First-principles data

Q: What does r2SCAN meta-GGA give for CuAlO2 in I-4m2?
A: The density is 4.08 g/cm³, the energy above competing phases is 156 meV/atom and the cohesive energy is 5.42 eV/atom.
In the lab, CuAlO2 (rhombohedral, R-3m) shows a density of 5.104 g/cm³ (X-ray).

Task: estimate the r2SCAN+U result for SrCrO2 in Cmcm.
Answer: density 4.85 g/cm³

Task: estimate the r2SCAN meta-GGA result for Ti2S3 in Cmc21.
Answer: density 3.63 g/cm³, energy above competing phases -15 meV/atom, cohesive energy 5.29 eV/atom and states at Fermi level 0.47 per eV per atom
In the lab, Ti2S3 (phase not stated) shows a density of 3.584 g/cm³.

Q: What does r2SCAN+rVV10 give for CuHgSeCl in No. 55?
A: The density is 6.78 g/cm³, the energy above competing phases is 16 meV/atom and the cohesive energy is 2.69 eV/atom.
Experiment gives CuHgSeCl (orthorhombic) a density of 6.71 g/cm³.

Task: estimate the r2SCAN meta-GGA result for SrAlSnH in No. 186.
Answer: density 4.22 g/cm³, energy above competing phases 90 meV/atom and cohesive energy 3.20 eV/atom

Q: What does GGA-PBE give for CaTiO3 in No. 148?
A: The density is 3.64 g/cm³, the energy above competing phases is 27 meV/atom and the cohesive energy is 6.43 eV/atom.
In the lab, CaTiO3 (Pnma) shows a density of 4 g/cm³.

Q: What does r2SCAN meta-GGA give for NaCuZrS3 in No. 63?
A: The density is 3.87 g/cm³, the energy above competing phases is -17 meV/atom and the cohesive energy is 4.67 eV/atom.

Q: What does r2SCAN meta-GGA give for ThMn2Al2 in No. 139?
A: The density is 6.61 g/cm³, the energy above competing phases is 44 meV/atom, the cohesive energy is 4.21 eV/atom and the states at Fermi level is 0.45 per eV per atom.

Task: estimate the r2SCAN+rVV10 result for BaAl2Se4 in No. 97.
Answer: density 4.22 g/cm³, energy above competing phases 9 meV/atom and cohesive energy 4.44 eV/atom
Measurements on BaAl2Se4 (P4/nnc) find a density of 4.18 g/cm³ (directly measured density).

Task: estimate the r2SCAN+rVV10 result for KCu2TaSe4 in Ama2.
Answer: density 5.44 g/cm³, energy above competing phases -2 meV/atom and cohesive energy 4.37 eV/atom

Q: What does r2SCAN meta-GGA give for MgTiRh2 in No. 225?
A: The density is 7.97 g/cm³, the energy above competing phases is 10 meV/atom, the cohesive energy is 5.15 eV/atom and the states at Fermi level is 0.14 per eV per atom.

Task: estimate the r2SCAN+rVV10 result for ThOs in No. 194.
Answer: density 14.74 g/cm³, cohesive energy 7.30 eV/atom and states at Fermi level 0.482 per eV per atom

Q: What does GGA-PBE give for Li5Ge2 in No. 166?
A: The density is 2.85 g/cm³, the energy above competing phases is 0 meV/atom, the cohesive energy is 2.58 eV/atom and the states at Fermi level is 0.15 per eV per atom.

Task: estimate the r2SCAN meta-GGA result for La6CoInSi in No. 71.
Answer: density 6.23 g/cm³, energy above competing phases 43 meV/atom, cohesive energy 4.29 eV/atom and states at Fermi level 0.80 per eV per atom

Q: What does r2SCAN meta-GGA give for K2Cd(N3)4 in No. 82?
A: The density is 2.24 g/cm³, the energy above competing phases is 249 meV/atom and the cohesive energy is 3.88 eV/atom.

Q: What does rev-vdW-DF2 give for BrCl3O in No. 4?
A: The density is 2.54 g/cm³ and the energy above competing phases is 149 meV/atom.

Q: What does r2SCAN meta-GGA give for Co5H3 in No. 12?
A: The density is 8.40 g/cm³, the energy above competing phases is 108 meV/atom, the cohesive energy is 3.72 eV/atom and the states at Fermi level is 0.60 per eV per atom.

Q: What does r2SCAN meta-GGA give for Cs10Cu9Br6Cl14 in P-1?
A: The density is 3.41 g/cm³, the energy above competing phases is 33 meV/atom and the cohesive energy is 3.14 eV/atom.

Task: estimate the r2SCAN meta-GGA result for zircon-type YbAsO4.
Answer: density 6.79 g/cm³, energy above competing phases -248 meV/atom and cohesive energy 5.11 eV/atom

Task: estimate the GGA-PBE result for LaCoGe in No. 109.
Answer: density 7.10 g/cm³, energy above competing phases 57 meV/atom, cohesive energy 4.88 eV/atom and states at Fermi level 0.69 per eV per atom

Task: estimate the r2SCAN+rVV10 result for Tl2NiMn2O6 in No. 148.
Answer: density 6.97 g/cm³ and cohesive energy 4.64 eV/atom

Q: What does r2SCAN+rVV10 give for TlTbF6 in No. 38?
A: The density is 8.37 g/cm³ and the energy above competing phases is 29 meV/atom.

Task: estimate the r2SCAN+rVV10 result for BeMnSiTe4 in No. 82.
Answer: density 4.93 g/cm³, energy above competing phases 50 meV/atom and cohesive energy 3.46 eV/atom

Task: estimate the r2SCAN+U result for V2B2O5 in P-1.
Answer: density 3.72 g/cm³